First-principles data

Compound & System & Theory & Remark & Net Pt growth per cycle (400 °C) [atoms/nm²] & Net Si growth per cycle (400 °C) [atoms/nm²] \\
\hline
Pt(acac)2–purge–SiH$_3$CH$_3$–purge sequence for thermal ALD of PtSi on the Si-terminated PtSi(011) substrate (lattice constants b < a < c) & doses: 10 Pa for 2 s then 100 Pa for 10 s, with 5 s purges, acac: acetylacetonate & a mean-field microkinetic model on r2SCAN+rVV10//rev-vdW-DF2 (worse than guessing on published processes) & this model missed its lab check; the model has no sink for the precursor's carbon, so any that stays limits growth; saturation is unsure, as dense layers rebuild the surface; no growth of PtSi, with solid SiO2 favoured; that may be false, as this functional puts deposition too far uphill & 0.00 & 0.00 \\